Calculated properties

We ran r2SCAN+rVV10 on silver niobium nitride (AgNbN2) (R-3m, No. 166) and found that its mean atomic volume is 13.3 Å3/atom.
We ran r2SCAN+rVV10 on CaSb2Te4 (R-3m) and found that its magnetization M is 0.00 μB/atom.